r2SCAN meta-GGA run on SiO2 in Cmcm, +1% biaxial strain in the (100) plane, other dimensions held finished: energy relative to the unstrained structure = 3.085 meV/atom, average in-plane normal stress (+ tensile, − compressive) = 2.914 GPa
DFT (PBE) run on rhombohedral Sb in R-3m, +2% biaxial strain in the (0001) plane, other dimensions held finished: energy relative to the unstrained structure = 8.478 meV/atom, average in-plane normal stress (+ tensile, − compressive) = 2.066 GPa
DFT (PBE) run on GaAlBAs₃ in P3m1, #156, +1.6% biaxial strain in the (0001) plane finished: energy relative to the unstrained structure = 5.055 meV/atom, average in-plane normal stress (+ tensile, − compressive) = 2.420 GPa
DFT (PBEsol) run on In₃P₂Sb in Imm2, #44, +4.5% shear strain between [010] and [100] finished: energy relative to the unstrained structure = 3.174 meV/atom, shear stress σs = 0.802 GPa
rigid-ion Morse (force field) run on thortveitite (Sc2Si2O7) in C2/m, -1% biaxial strain in the (001) plane finished: energy relative to the unstrained structure = 1.719 meV/atom, average in-plane normal stress (+ tensile, − compressive) = -2.425 GPa
EAM (force field) run on NiPt3Pd2Au2 in Fmm2, +1.5% biaxial strain in the (010) plane finished: energy relative to the unstrained structure = 6.587 meV/atom, average in-plane normal stress (+ tensile, − compressive) = 4.523 GPa
rigid-ion Morse (force field) run on B1 magnesium oxide, +1.5% uniaxial strain along [110], other dimensions held finished: energy relative to the unstrained structure = 1.971 meV/atom, uniaxial stress (tension positive) = 4.342 GPa
MACE-MPA-0 (machine-learned potential) run on α-silicon nitride, -0.8% biaxial strain in the (10-10) plane finished: energy relative to the unstrained structure = 2.032 meV/atom, average in-plane normal stress (+ tensile, − compressive) = -3.840 GPa